Crystal  Space group  Case  Theory  Remark  Result
InAlO3  R3m  (11-20) surface, 9.7 Å film  WC  doubtful: it includes the strain energy of another functional's geometry  surface energy 1.5 J/m²
ordered In$_{0.25}$Ga$_{0.75}$S  P3m1  -  HSE06  -  theoretical widest gap near the Fermi level 2.201 eV; theoretical gap between filled and empty levels 2.201 eV
FeCoSi$_{2}$  P2$_{1}$  -  LDA  -  largest spin moment on one atom 0.696 μB
ZrMoS$_{4}$  P-6m2  neutral S vacancy defect (next to 3 Mo), 54 atoms/cell  GFN1-xTB (tight binding)  -  density of states within about 0.4 eV of the Fermi level 0.250 states/eV per atom